DFT results

According to PBE, tetragonal HfN [I4/mmm] (with +0.75% equibiaxial strain applied parallel to (001)) has an a-axis lattice constant of 3.240 Å and a c of 4.535 Å.

At the PBEsol level, WC-type TaC shows an a-axis lattice constant of 3.022 Å, a c of 2.860 Å, a theoretical density of 14.17 g/cm^3, a mean nearest-neighbour (NN) spacing of 2.256 Å and an average distance d_avg from Ta to the 6 nearest atoms of 2.256 Å. When TaC (face-centred cubic, Fm-3m) is measured, the density is 14.3 g/cm³.

At the PBE level, Na2TaNbO6 [R3] shows an a-axis lattice constant of 5.544 Å and a c of 13.82 Å.

At the rev-vdW-DF2 level, orthorhombic PdSeS [Pca21] (remark: doubtful) shows an a-axis lattice constant of 7.392 Å.

At the PBE level, monoclinic SnGeSi4N8 [Pm] shows an a-axis lattice constant of 7.801 Å, a b lattice parameter of 3.036 Å and a c of 7.950 Å.

According to PBEsol, SiO2 [Ima2] has an a-axis lattice constant of 9.824 Å and a c of 5.148 Å.

At the LDA level, WMoN2 [P3m1] shows an a-axis lattice constant of 2.897 Å and a c of 6.249 Å.

According to PBE+D3(BJ), NbWMo2S8 [P-6m2] has an a-axis lattice constant of 3.188 Å and a c of 24.07 Å.

According to PBEsol, Zn on the Ga site (Zn_Ga) in tetragonal Ga2S2Te [I41md] (1 out of 12) has an a-axis lattice constant of 7.058 Å, a c of 10.20 Å, a mean distance between the dopant and its 4 nearest neighbours of 2.411 Å and a lattice volume change on a per-atom basis of -0.306 %.

According to rev-vdW-DF2, trigonal WNbS3Te [P3m1] (at a (0001) biaxial strain of +0.8%, indices referred to the ordered structure's axes) has an a-axis lattice constant of 3.338 Å and a c of 12.54 Å.

According to LDA, Ge on the As site (Ge_As) (site 1 of 2) in trigonal In3NAs2 [P3m1] (x_Ge = 25%) has an a-axis lattice constant of 3.937 Å, a c of 10.20 Å, a mean distance between the dopant and its 4 nearest neighbours of 2.609 Å and a lattice volume change on a per-atom basis of -0.691 %.

At the PBE level, tetragonal FeSrNO2 [P4/mmm] shows an a-axis lattice constant of 4.002 Å.

According to PBEsol, rhombohedral Zn2PI [R3m] has an a-axis lattice constant of 4.030 Å, a c of 21.43 Å, a theoretical density of 4.772 g/cm^3, a mean nearest-neighbour (NN) spacing of 2.393 Å and a minimum interatomic distance of 2.248 Å.

At the PBE level, Ta on the Sn site (Ta_Sn) in triclinic SnZnO3 [P-1] (1 out of 6) shows an a-axis lattice constant of 3.288 Å, a b lattice parameter of 6.200 Å, a c of 6.752 Å, a mean distance between the dopant and its 6 nearest neighbours of 2.056 Å and a lattice volume change on a per-atom basis of 1.053 %.

At the PBE level, HfZr2N3 [I4/mmm] shows an a-axis lattice constant of 3.235 Å and a c of 13.74 Å.

At the r2SCAN level, trigonal NbSi3C4 [P3m1] shows an a-axis lattice constant of 3.148 Å and a c of 10.59 Å.